DFT results

## Ga3SrGe in I4mm
r2SCAN results
absorption of a small sphere in water (400 to 700 nm): 11 μm²/μm³
absorption of a small sphere in water (700 to 1350 nm): 3.6 μm²/μm³

## Cu3Ni in P4/mmm
r2SCAN results
mean Bader charge (Ni): -0.06 e
mean Bader charge (Cu): 0.02 e

## Rb3Y2ZrS6 in C2/m
r2SCAN+rVV10 results
formation energy: -2.0 eV per atom

## TaAgBa2O6 in Fm-3m
r2SCAN results
volume: 14 Å³ per atom

## Ti2Ni2RhIrAl2 in P-4m2, 193Ir Mössbauer spectrum
r2SCAN results
isomer shift against Ir metal (Ir): 1.41 mm/s

## YTiAs in I4/mmm
r2SCAN results
electrons per atom (filled shells, As 4p): 3.9
band centre from the Fermi level (filled shells, As 4p): -3.58 eV

## Zn2CuPd5 in Pbam
r2SCAN results
mean Bader charge (Pd): -0.26 e
mean Bader charge (Cu): 0.23 e
mean Bader charge (Zn): 0.54 e

## MoBa2O3F4 in Cc
r2SCAN results
mean Bader basin volume (Ba): 23.3 Å³
mean Bader basin volume (Mo): 8.6 Å³
mean Bader basin volume (O): 14.2 Å³
mean Bader basin volume (F): 14.7 Å³

## CrTl2NaF6 in Fm-3m
r2SCAN+U results
volume: 15 Å³ per atom

## ZrAu2RbCsTe4 in P2
r2SCAN+rVV10 results
distance to the next valence band: 0.40 eV

## Al6ZnAg3 in P-3m1
r2SCAN results
permittivity at 633 nm (ε1): -34
permittivity at 633 nm (ε2): 26

## CeKON in R3m
r2SCAN shifted to the HSE06 gap results
onset of direct absorption at 1 per μm: 3.23 eV
calculated onset above band gap: 0.02 eV
onset of direct absorption at 10 per μm: 3.27 eV
direct absorption at 589 nm: 0.00 per μm
efficiency of an ideal solar cell 0.5 μm thick by direct absorption: 2.6 %

## Cu8Zn2Al in C2/m
r2SCAN results
elastic constant (C44): 92.6 GPa
elastic constant (C55): 27.8 GPa
elastic constant (C66): 93.7 GPa
elastic constant (C15): -25.1 GPa
elastic constant (C25): 1.5 GPa
elastic constant (C35): 23.2 GPa

## C12H8MnN2O4 in C2/c
r2SCAN+rVV10 results
mean spins with what they induce (Mn): 5 μB

## Eu2CN2Cl2 in C2/m
r2SCAN + SOC results
spin magnetisation: 1.14 T

## Mn(NH2SO3)2·4H2O in P21/c
r2SCAN+U+rVV10 results
effective density of valence states at 300 K: 3e+20 per cm³
distance to the next valence band of its spin: 0.00 eV
distance to the valence top of the other spin: 1.51 eV

## Cs5AsSe4Cl2 in Amm2
r2SCAN+rVV10 results
quadrupole coupling size (Cl): 2.26 MHz
highest NQR line (Cl): 1.19 MHz

## PdNiZr in C2/m
r2SCAN results
formation energy: -0.6 eV per atom

## Sn3SrCs4Te9 in R3
r2SCAN+rVV10 results
energy above hull: 0.0 meV/atom
cohesive energy: 3.14 eV/atom
density: 4.90 g/cm³
formation energy with spin-orbit coupling: -0.905 eV/atom

## NbCs2Cl2F4 in C2/m
r2SCAN+rVV10 shifted to the HSE06 gap results
refractive index at 589 nm (at 19° from c): 1.61
refractive index at 589 nm (along b): 1.66
refractive index at 589 nm (at 16° from a): 1.78

## Fe4TeSe3 in Amm2
r2SCAN+rVV10 results
mean electron effective mass: 3.30 electron masses

## TiCrMn2 in P4/mmm
r2SCAN results
bulk modulus: 78 GPa

## Pu2CuAgO8 in P-1
r2SCAN+U results
energy above hull: 157 meV/atom
density: 8.43 g/cm³

## InCu2Y2 in P4/mbm
r2SCAN results
wavelength (dip in reflectance): 540 nm
reflectance (dip in reflectance): 43 %

## PtRh2Ti3 in P4/mmm
r2SCAN results
electrons per atom (filled shells, Ti 3d): 2.8
band centre from the Fermi level (filled shells, Ti 3d): -2.41 eV
electrons per atom (filled shells, Rh 4d): 8.3
band centre from the Fermi level (filled shells, Rh 4d): -3.42 eV
electrons per atom (filled shells, Pt 5d): 8.9
band centre from the Fermi level (filled shells, Pt 5d): -4.20 eV

## LaZnZr2N4 in Cmcm
r2SCAN results
mean Bader basin volume (La): 18.1 Å³
mean Bader basin volume (Zn): 9.3 Å³
mean Bader basin volume (Zr): 11.6 Å³
mean Bader basin volume (N): 13.6 Å³

## Ga2CoNb6 in P-62m
r2SCAN results
states at the Fermi level per eV per atom of its element (Nb 4d): 0.63
states at the Fermi level per eV per atom of its element (Co 3d): 0.60
states at the Fermi level per eV per atom of its element (Ga 4s): 0.011
states at the Fermi level per eV per atom of its element (Ga 4p): 0.16

## C24H28B2N4Ni in P-1
r2SCAN+rVV10 results
electrons per atom (filled shells, B 2p): 2.0
band centre from the valence band top (filled shells, B 2p): -3.27 eV
electrons per atom (filled shells, C 2p): 2.9
band centre from the valence band top (filled shells, C 2p): -5.22 eV

## RhLaS in P-6m2
r2SCAN results
field gradient Vzz (La): 0.75 ×10²¹ V/m²
field gradient's asymmetry (La): 0.00
quadrupole coupling size (La): 3.74 MHz
highest NQR line (La): 0.802 MHz
field gradient Vzz (Rh): 20.0 ×10²¹ V/m²
field gradient's asymmetry (Rh): 0.00

## SrMg7Ag5 in Imm2
r2SCAN results
volume: 21 Å³ per atom

## MnCaKCl6 in C2/c
r2SCAN+U+rVV10 results
site moments (Mn): 3.79 μB

## In5Ir2Mg4 in P2/m, Mössbauer signal from 193Ir nuclei
r2SCAN results
isomer shift against Ir metal (Ir): -0.21 mm/s